DFT results

Q: What does r²SCAN+D3(BJ)-ATM give for the (10-10) surface of MgAu2Al in P63/mmc (11.5 Å film)?
A: The density of states within about 0.2 eV of the Fermi level is 0.325 states/eV per atom.

Task: estimate the PET-MAD-S 1.6 (machine-learned potential) result for Hf3S4 (hafnium sulfide) in C2/m, #12.
Answer: bulk modulus 101 GPa

Task: estimate the WC result for a neutral Sn vacancy (next to 6 Te) in Sn2GeSeTe2 in P3m1, #156 (24-atom cell, from the pure elements) (remark: doubtful: it includes the strain energy of another functional's geometry).
Answer: formation energy 1.2 eV

Q: What does DFT-LDA give for a (001)-oriented surface of Co2GeSi in P2_1, #4 (13.5 Å film)?
A: The work function is 4.8 eV.

Q: What does DFT (PBEsol) give for a (100)-oriented surface of intermetallic NbMo5 in P2/m, #10 (8.3 Å film)?
A: The work function is 3.6 eV.

Task: estimate the DFT (PBE) result for substitutional Te on the Sb site in InGa2As2Sb in P3m1, #156 (1 in 4).
Answer: density of states within about 0.4 eV of the Fermi level 0.126 states/eV per atom

Q: What does HSE06@PBE give for a (0001)-oriented surface of beta-Si3N4 (7.3 Å film)?
A: The calculated band gap is 3.3 eV.
Experiment gives bulk Si3N4 (amorphous) a band gap of 5.0 eV (approximate value).

Task: estimate the rVV10 result for a sheet of MoSTe in Cm (2 layers).
Answer: hole mass (harmonic mean over directions) 2.344 m_e